{"compound": "hexagonal BN", "system": "Al_B-B_N pair, at the measured lattice, charge -1, spin 1/2, about Cs symmetry, nucleus: B with 3 B at 1.62 to 1.82 Å and 1 Al at 1.91 Å, part of the defect and with the most spin", "method": "PBEsol on HSE06 geometries", "a_iso(¹¹B) [MHz]": 157, "b(¹¹B) (A∥ = a + 2b) [MHz]": 28.9, "¹¹B nuclear quadrupole coupling eQV_zz/h [MHz]": 2.74, "spin-up minus spin-down electron count in the atom's Voronoi cell [electrons]": 0.466}